Computed values

Formula & Symmetry & Case & Method & Remark & Result \\
\hline
Ca2Pt7CuP3 & I-4m2 & neutral H interstitial, 26-atom cell & r2SCAN & - & electronic DOS in a window of about ±0.4 eV centered on the Fermi energy 0.410 states/eV per atom \\
iron aluminum silicide Fe$_4$Al$_3$Si & P4/mmm & In$_{\mathrm{Al}}$ defect (14-fold site), 1 out of 12 & optB86b-vdW & - & electronic DOS in a window of about ±0.4 eV centered on the Fermi energy 1.038 states/eV per atom; spin polarization around the Fermi energy -8.12 %; cell spin magnetic moment 1.569 μ_B; largest on-site spin moment 0.785 μ_B \\
NbW$_3$Se$_6$Te$_2$ & Pm & Mo$_{\mathrm{W}}$ defect (site 1 of 3), 1 out of 6 & rVV10 & - & electronic DOS in a window of about ±0.4 eV centered on the Fermi energy 0.341 states/eV per atom \\
intermetallic Ru$_2$PtAg & Cm & - & HISS & - & electronic DOS in a window of about ±0.4 eV centered on the Fermi energy 0.615 states/eV per atom \\
palladium telluride PdTe & R$\bar{3}$m & neutral H$_{\mathrm{i}}$ defect, 28-atom host supercell & rVV10 & - & electronic DOS in a window of about ±0.4 eV centered on the Fermi energy 0.552 states/eV per atom \\
CaGe$_2$P$_2$ & C2/m & - & LDA & - & electronic DOS in a window of about ±0.4 eV centered on the Fermi energy 0.121 states/eV per atom \\
intermetallic Sr$_2$MgAu$_4$In$_3$ & C222 & Pt$_{\mathrm{Au}}$ defect (site 1 of 3), 1 out of 12 & HSE12 & - & electronic DOS in a window of about ±0.4 eV centered on the Fermi energy 0.391 states/eV per atom \\
La2CoSi & R3m & neutral Si vacancy, 28-atom cell & PBEsol & - & electronic DOS in a window of about ±0.4 eV centered on the Fermi energy 1.171 states/eV per atom \\
tungsten molybdenum vanadium sulfide W$_2$MoVS$_8$ & Imm2 & P$_{\mathrm{S}}$ defect (site 3 of 4), 1 out of 16 & HSE06+D3(BJ) & doubtful: the cells may differ in a second way, such as a distortion that only some of them made, so their differences needn't come from the stated change & electronic DOS in a window of about ±0.4 eV centered on the Fermi energy 0.222 states/eV per atom \\
intermetallic TiMo & Pmmn & - & mBEEF & - & electronic DOS in a window of about ±0.4 eV centered on the Fermi energy 0.970 states/eV per atom \\
barium yttrium molybdenum oxide Ba$_2$YMoO$_6$ & Fm$\bar{3}$m & Sn$_{\mathrm{Mo}}$ defect, 1 out of 4 & HSE06 & - & electronic DOS in a window of about ±0.4 eV centered on the Fermi energy 0.185 states/eV per atom \\
intermetallic PdAl$_3$ & Pnma & - & r2SCAN-L & - & electronic DOS in a window of about ±0.4 eV centered on the Fermi energy 0.254 states/eV per atom \\